Simulation summary

a tetragonal P4mm PbTiO3(001) ferroelectric capacitor with Pt(001) electrodes under short-circuit boundary conditions (17 cation planes thick, ending in PbO, fcc Pt strained to fit the film, single domain, with Ba in place of all the outermost cations at its top interface) was studied in PBEsol with a finer k-mesh on r²SCAN+rVV10 geometries (remark: not checked against measurements; an interface reacted), where its energy difference between the polarities (polarized up minus down) equals 0.06 J/m². Within LDA on r²SCAN+rVV10 geometries, a zero-bias junction of FE Hf0.5Zr0.5O2(001) (Pca2_1) with Ti-terminated TiN(111) on both sides (8 cation planes thick, ordered alloy, rock-salt TiN strained to fit the film, abrupt single-domain model, polarization counted from cubic fluorite, with 1/2 F added for each outermost cation at its top interface) (remark: not checked against measurements) is found to have an energy difference between the polarities (polarized up minus down) of -0.08 J/m². Within r²SCAN+rVV10, a (001)-oriented SrRuO3/P4mm-BaTiO3/SrRuO3 heterostructure with RuO2-terminated electrodes under short-circuit boundary conditions (17 cation planes thick, ending in BaO, cubic perovskite SrRuO3 strained to fit the film, abrupt single-domain model, with Sr in place of all the outermost cations at its top interface) (remark: not checked against measurements) is found to have an energy difference between the polarities (polarized up minus down) of -0.02 J/m² and a voltage on the top electrode that makes both polarities equally stable (to first order) of 0.04 V. Within PBEsol with a finer k-mesh on r²SCAN+rVV10 geometries, an MFM capacitor at V = 0 (film: Pca21 Hf0.5Zr0.5O2 (001), both electrodes: W (110)) (8 cation planes thick, ordered alloy, bcc W strained to fit the film, abrupt single-domain model, polarization counted from cubic fluorite, with 1/2 N added for each outermost cation at its top interface) (remark: not checked against measurements) is found to have an energy difference between the polarities (polarized up minus down) of 0.00 J/m². Within spin-polarized r²SCAN+rVV10 on geometries relaxed without spin, a wurtzite Al0.67Sc0.33N(0001) capacitor with short-circuited Pt(111) electrodes (8 cation planes thick, ordered alloy with zigzag chains of the rarer cation, fcc Pt strained to fit the film, abrupt single-domain model, with 2/3 N added for each outermost cation at its top interface) (remark: not checked against measurements; an electrode reconstructed) is found to have an energy difference between the polarities (polarized up minus down) of -0.71 J/m². Within PBEsol with a finer k-mesh on r²SCAN+rVV10 geometries, a shorted capacitor of polar (Pca21) Hf0.5Zr0.5O2 (111) between Ru(0001) electrodes (6 cation planes thick, ordered alloy, hcp Ru strained to fit the film, abrupt single-domain model, polarization counted from cubic fluorite, with Si in place of all the outermost cations at its top interface) (remark: not checked against measurements) is found to have an energy difference between the polarities (polarized up minus down) of -0.08 J/m².